{"compound": "Ru(CH3)Cl(CO)3 adsorbed on the Al/Ru-terminated RuAl(110) surface", "method": "rev-vdW-DF2", "shortest bond from adsorbate Ru to surface Al [Å]": 2.59, "shortest bond from adsorbate Ru to surface Ru [Å]": 2.69, "shortest bond from adsorbate C to surface Ru [Å]": 1.99, "shortest bond from adsorbate C to surface Al [Å]": 2.32, "shortest bond from adsorbate O to surface Ru [Å]": 2.24, "shortest bond from adsorbate Cl to surface Ru [Å]": 2.50}